* NaPF6 (Fm-3m, #225): vdW-DF-C09 calculated energy band gap 7.08 eV